Calculated properties

Calculations on Al(acac)I adsorbed on Al/Cu-terminated θ-CuAl2(101) (acac: acetylacetonate) with rev-vdW-DF2 yield a longest C–O bond in the adsorbed species of 1.48 Å and an Al-I bond length of the adsorbed species of 2.51 Å.